Calculated properties

* monoclinic Na<sub>2</sub>Si<sub>3</sub>P<sub>3</sub> (C2/m, #12): r2SCAN hole effective mass along a 0.29 mₑ, m<sub>h</sub>* along b 1.4 mₑ
* triclinic LiSiH<sub>6</sub>I (P1, #1): r2SCAN+rVV10 hole mass 8° off [01−1] 5.3 mₑ, effective hole mass along a direction 24 degrees from the crystallographic b axis 15 mₑ, m<sub>h</sub>* (10° from a*) 21 mₑ
* triclinic KAg<sub>2</sub>NpBr<sub>8</sub> (P-1, #2): r2SCAN+rVV10 effective hole mass along a direction 2 degrees from the crystallographic b axis 0.40 mₑ, hole mass 2° off [111] 2.7 mₑ, hole mass 22° off [1−1−1] 46 mₑ
* tetragonal Cu<sub>6</sub>ZnFe<sub>2</sub>Sn<sub>3</sub>S<sub>12</sub> (I-4, #82): r2SCAN hole effective mass m<sub>h</sub>* in the (001) plane 3.8 mₑ, hole effective mass along the c axis 20 mₑ
* triclinic MgAl<sub>2</sub>Te<sub>2</sub>Se<sub>2</sub> (P1, #1): r2SCAN+rVV10 hole mass 23° off [01−1] 0.56 mₑ, hole mass 25° off [111] 2.4 mₑ, hole mass 15° off [1−1−1] 2.8 mₑ
* hexagonal KBiZn<sub>4</sub>O<sub>7</sub> (P6<sub>3</sub>mc, #186): r2SCAN hole effective mass m<sub>h</sub>* in the (001) plane 2.1 mₑ, hole effective mass along the c axis 13 mₑ
* triclinic Sr<sub>3</sub>TeO<sub>6</sub> (P-1, #2): r2SCAN effective hole mass along a direction 20° from the a axis 16 mₑ, effective hole mass along a direction 21 degrees from the crystallographic b axis 24 mₑ, hole eff. mass (7° from ab-plane normal) 29 mₑ
* orthorhombic Fr<sub>2</sub>Se<sub>2</sub> (Immm, #71): r2SCAN+rVV10 m<sub>h</sub>* along b 1.0 mₑ, hole effective mass along the c axis 1.3 mₑ, hole effective mass along a 1.9 mₑ
* Na2PbAt4 (Cmmm): r2SCAN+rVV10 m<sub>h</sub>* along b 1.0 mₑ, hole effective mass along the c axis 1.1 mₑ, hole effective mass along a 1.1 mₑ
* K3Bi3US8 (R-3m): r2SCAN+rVV10 hole effective mass m<sub>h</sub>* in the (001) plane 14 mₑ
* Rb2Pd3HfS6 (Fmmm): r2SCAN hole effective mass along a 1.3 mₑ, hole effective mass along the c axis 1.7 mₑ
* rhombohedral FrPrTe<sub>2</sub> (R-3m, #166): r2SCAN+rVV10 hole effective mass m<sub>h</sub>* in the (001) plane 0.42 mₑ, hole effective mass along the c axis 3.0 mₑ
* tetragonal RbGdTe<sub>4</sub> (P4/nbm, #125): r2SCAN+rVV10 hole effective mass m<sub>h</sub>* in the (001) plane 0.31 mₑ, hole effective mass along the c axis 41 mₑ
* rhombohedral Ra<sub>2</sub>CuO<sub>2</sub>Cl (R-3m, #166): r2SCAN+rVV10 hole effective mass m<sub>h</sub>* in the (001) plane 7.1 mₑ
* melilite-type Pr<sub>2</sub>Be<sub>2</sub>GeO<sub>7</sub>: r2SCAN hole effective mass m<sub>h</sub>* in the (001) plane 7.3 mₑ, hole effective mass along the c axis 9.4 mₑ
* orthorhombic Ba<sub>2</sub>Si<sub>2</sub>Te<sub>5</sub> (Pna2<sub>1</sub>, #33): r2SCAN+rVV10 hole effective mass along the c axis 1.1 mₑ, m<sub>h</sub>* along b 1.3 mₑ, hole effective mass along a 3.7 mₑ
* orthorhombic NaCuHfSe<sub>3</sub> (Pnma, #62): r2SCAN m<sub>h</sub>* along b 0.34 mₑ, hole effective mass along the c axis 1.9 mₑ
* Na3La2SmS6 (C2/m): r2SCAN+rVV10 m<sub>h</sub>* (⊥ ab plane) 0.99 mₑ, hole effective mass along a 2.3 mₑ, m<sub>h</sub>* along b 2.3 mₑ
* monoclinic Mo<sub>9</sub>O<sub>26</sub> (P2/c, #13): r2SCAN+U hole effective mass along the c axis 0.10 mₑ, effective hole mass m<sub>h</sub> along the reciprocal axis a* 7.3 mₑ
* triclinic C<sub>16</sub>H<sub>13</sub>BF<sub>2</sub>O<sub>3</sub> (P-1, #2): r2SCAN+rVV10 m<sub>h</sub>* (23° from a*) 3.1 mₑ, hole mass 17° off [101] 8.8 mₑ
* triclinic (C<sub>6</sub>H<sub>10</sub>N<sub>2</sub>)Cl<sub>2</sub> (P-1, #2): r2SCAN+rVV10 hole mass 19° off [10−1] 1.0 mₑ, hole mass 21° off [101] 2.9 mₑ, effective mass of holes at 11° to the ac-plane normal 11 mₑ
* orthorhombic BiInSe<sub>3</sub> (Cmc2<sub>1</sub>, #36): r2SCAN+rVV10 hole effective mass along a 0.43 mₑ, hole effective mass along the c axis 0.60 mₑ, m<sub>h</sub>* along b 1.4 mₑ
* monoclinic Ba<sub>2</sub>Cu<sub>2</sub>O<sub>3</sub> (C2/m, #12): r2SCAN hole effective mass at 14° from the c axis 3.6 mₑ, m<sub>h</sub>* along b 8.1 mₑ, m<sub>h</sub>* (14° from a*) 15 mₑ
* tetragonal YAgS<sub>2</sub> (P-42<sub>1</sub>m, #113): r2SCAN hole effective mass m<sub>h</sub>* in the (001) plane 0.72 mₑ, hole effective mass along the c axis 0.71 mₑ
* tetragonal TlS (I4/mcm, #140): r2SCAN+rVV10 hole effective mass m<sub>h</sub>* in the (001) plane 0.43 mₑ, hole effective mass along the c axis 1.1 mₑ; vs observed: hole mass 0.11 m_e (tetragonal, density-of-states)
* rhombohedral AuScS<sub>2</sub> (R3m, #160): r2SCAN hole effective mass m<sub>h</sub>* in the (001) plane 0.60 mₑ, hole effective mass along the c axis 0.61 mₑ
* tetragonal SrMg<sub>2</sub>Bi<sub>2</sub> (I4/mmm, #139): r2SCAN+rVV10 hole effective mass m<sub>h</sub>* in the (001) plane 1.1 mₑ, hole effective mass along the c axis 0.11 mₑ
* rhombohedral Ra<sub>2</sub>BiAt (R-3m, #166): r2SCAN+rVV10 hole effective mass m<sub>h</sub>* in the (001) plane 1.9 mₑ, hole effective mass along the c axis 6.6 mₑ
* AgZn3InS5 (P1): r2SCAN effective hole mass along a direction 12 degrees from the crystallographic b axis 0.66 mₑ, m<sub>h</sub>* (12° from a*) 1.9 mₑ, hole eff. mass (6° from ab-plane normal) 3.2 mₑ
* orthorhombic Ca<sub>3</sub>H<sub>5</sub>Br (Cmcm, #63): r2SCAN hole effective mass along the c axis 0.49 mₑ, hole effective mass along a 0.56 mₑ, m<sub>h</sub>* along b 9.6 mₑ
* Cs2TiO(P2O7) (P212121): r2SCAN m<sub>h</sub>* along b 18 mₑ, hole effective mass along the c axis 20 mₑ, hole effective mass along a 23 mₑ
* trigonal AcNiRhO<sub>6</sub> (P312, #149): r2SCAN+U hole effective mass m<sub>h</sub>* in the (001) plane 5.6 mₑ